Compound, Symmetry, Case, Functional, Remark, Result, experiment
C15 NbCr₂, -, "Mo-on-Cr substitution, 1-in-16 replacement", PBEsol, -, unit-cell edge length a 6.904 Å; average distance from the dopant site to its 6 nearest neighbors 2.497 Å; volumetric strain based on volume per atom 1.499 %, -
Si₃CGe₂, P3m1, biaxially strained by +2.25% in the ordered crystal's own (0001) plane, PBEsol, -, unit-cell edge length a 3.724 Å; c-axis lattice parameter 8.994 Å, -
HfTiN₂, C2/m, -, LDA, -, unit-cell edge length a 10.15 Å; unit cell dimension b 3.069 Å; c-axis lattice parameter 5.327 Å; density 10.33 g/cm^3; average nearest-neighbor distance 2.126 Å; angle between the a and c axes of the conventional cell 99.91 °, -
Si₃GeSn₂, P3m1, -, r2SCAN, -, unit-cell edge length a 4.087 Å; c-axis lattice parameter 10.31 Å; density 4.387 g/cm^3; average nearest-neighbor distance 2.488 Å; minimum interatomic distance excluding H atoms 2.417 Å, -
Hg₄SSe₂Te, Amm2, "Cu-on-Hg substitution (next to 2 Se and 2 Te), doped with 12.5% copper", LDA, -, unit-cell edge length a 4.239 Å; unit cell dimension b 8.512 Å; c-axis lattice parameter 12.07 Å; average distance from the dopant site to its 4 nearest neighbors 2.416 Å; volumetric strain based on volume per atom -4.940 %, -
periclase (magnesium oxide), -, -, r2SCAN, doubtful, unit-cell edge length a 4.204 Å; average nearest-neighbor distance 2.102 Å, "a = 4.216 Å (rocksalt, bulk crystal)"
CaCd3, -, "(111) film, about 13 Å thick", PBEsol, -, unit-cell edge length a 6.444 Å; average nearest-neighbor distance 3.127 Å; vertical distance between the top and bottom atoms 10.79 Å, -
RhCo, -, "(001) slab, thickness ≈ 8 Å, indexed as {10-11} in the underlying hexagonal cell", PBEsol, -, unit-cell edge length a 2.622 Å; unit cell dimension b 9.410 Å; average nearest-neighbor distance 2.489 Å; vertical distance between the top and bottom atoms 6.228 Å, -